{"compound": "face-centered cubic gold", "system": "Be(Au)", "method": "RPBE", "remark": "the same calculation in PBEsol missed its lab check", "lowest eigenvalue of the elastic dipole tensor (positive for lattice expansion) [eV]": -4.1, "intermediate eigenvalue of the elastic dipole tensor (positive for lattice expansion) [eV]": -4.1, "highest principal component of the elastic dipole tensor, P_max (positive for expansion of the host) [eV]": -2.4}
{"compound": "diamond cubic Si", "space_group": "Fd-3m", "system": "Zn on Si's site next to interstitial Co, in its lowest form at each charge", "method": "DD-r2SCAN", "remark": "the spin is unsure", "lowest eigenvalue of the elastic dipole tensor in charge state +1, with the Fermi level at the VBM (positive for lattice expansion) [eV]": -0.6, "middle eigenvalue of the elastic dipole tensor, charge state +1, EF at the valence band maximum (positive for lattice expansion) [eV]": -0.6, "highest elastic dipole principal value for the defect with charge +1, Fermi level at the top of the valence band (expansion positive) [eV]": 9.6}
{"compound": "corundum (alumina)", "system": "Ta(i), in its lowest form at each charge", "method": "r2SCAN", "remark": "not checked against measurements", "lowest eigenvalue of the elastic dipole tensor in charge state +3, with the Fermi level at the VBM (positive for lattice expansion) [eV]": 30.6, "middle eigenvalue of the elastic dipole tensor, charge state +3, EF at the valence band maximum (positive for lattice expansion) [eV]": 30.6, "highest elastic dipole principal value for the defect with charge +3, Fermi level at the top of the valence band (expansion positive) [eV]": 63.0}
{"compound": "CuAu-I ordered In0.5Ga0.5As", "space_group": "No. 115", "system": "Te(As), an ordered alloy, in its lowest form at each charge", "method": "HSE06", "remark": "not checked against measurements", "lowest eigenvalue of the elastic dipole tensor in charge state +1, with the Fermi level at the VBM (positive for lattice expansion) [eV]": 4.1, "middle eigenvalue of the elastic dipole tensor, charge state +1, EF at the valence band maximum (positive for lattice expansion) [eV]": 6.0, "highest elastic dipole principal value for the defect with charge +1, Fermi level at the top of the valence band (expansion positive) [eV]": 7.6}